Ag2GeS2Te [Imm2], (010) surface, 11.9 Å film by PBEsol+D3(BJ) → ionization potential 4.99 eV
Y4As3Sb [Cmmm] by DFT (PBEsol) → volume 24.9 Å³/atom